With PBEsol, we obtain for Cu3In2GaO6 (space group C2/m) (on the lattice of Cu3In2AlO6) a computed band gap E_g of 0.6 eV.

With PBEsol, we obtain for TiHfCN (space group P4/mmm, No. 123) ((001) biaxial strain, ε = +2%) a density of states N(E) averaged over approximately E_F ± 0.2 eV of 0.290 states/eV per atom, a mean Fermi speed of 6.737 10⁵ m/s, a total energy per atom referenced to zero strain of 17.34 meV atom⁻¹ and an average in-plane normal stress (+ tensile, − compressive) of 12.36 GPa.

Calculations on C15b Be5Au with BLYP (remark: doubtful) yield an arithmetic mean of the Voigt and Reuss shear moduli of 127.0 GPa, an isotropic Young's modulus in the Voigt–Reuss–Hill (VRH) scheme of 312.2 GPa, a c11 of 367.5 GPa, a c12 of 104.4 GPa, a c44 of 124.1 GPa and a ν_H of 0.229.

With LDA, we obtain for WS3 (tungsten trisulfide) (space group P6/mmm, No. 191) a cell volume per atom of 27 A^3/atom.

Calculations on Au2PTe3I2 (space group Pm, No. 6) ((001) biaxial strain, ε = +2%) with LAK yield a density of states N(E) averaged over approximately E_F ± 0.2 eV of 0.315 states/eV per atom.

With PBEsol, we obtain for Cu3PSb (space group P-6m2, No. 187) a cell volume per atom of 18 A^3/atom.

Calculations on Cr4Al13Ge4 (space group F-43m, No. 216) with PBE yield a unit-cell parameter a of 11.05 Å.

With HSE06+D3(BJ), we obtain for CdZnSeTe (space group P3m1, No. 156) (-4.5% [1-100] uniaxial strain, lateral dimensions fixed) a computed band gap E_g of 1.5 eV.